Calculated properties

r²SCAN gives the Mo-W-Pd-Pt compound Mo2W2PdPt7 [Pmm2] a theoretical density of 18.56 g/cm³, an average nearest-neighbour interatomic distance of 2.731 angstrom, a lattice constant a of 2.765 angstrom, a unit-cell parameter b of 3.962 angstrom, a unit-cell edge length c of 16.59 angstrom and an average distance between Pt and its 12 nearest neighbours of 2.781 angstrom. r²SCAN predicts that the cobalt thallium indium oxide Co3TlInO8 [Cm] has a theoretical density of 7.469 g/cm³, an average nearest-neighbour interatomic distance of 1.912 angstrom, a lattice constant a of 10.51 angstrom, a unit-cell parameter b of 5.757 angstrom, a unit-cell edge length c of 4.866 angstrom and a β angle of the conventional unit cell of 109.6 deg.